Calculated properties

crystal  symmetry  case  theory  result
calcium tetraborate (CaB4O7)  Pmn21  Si atom occupying a B lattice site (Si(B)), 4b site (0.12, 0.67, 0.49)  r2SCAN with HSE06 band edges  transition level (+/-) above Ev 6.08 eV; transition level (+/-) below Ec 2.51 eV; transition level (-/3-) above Ev 7.09 eV; transition level (-/3-) below Ec 1.50 eV
Ag2ZnIn2S5  Cm  S vacancy (V(S)), 2a position (0.71, 0, 0.47), optimal growth conditions for forming this defect  r2SCAN with HSE06 band edges  defect formation energy at mid-gap 1.10 eV